Mg3HfTi2Ir3Al3 in Imm2, orthorhombic was studied in HSE06 (remark: doubtful: it includes the strain energy of another functional's geometry), where its energy of mixing from MgTiIrAl and MgHfIrAl in the F-43m structure equals 3.038 meV/atom.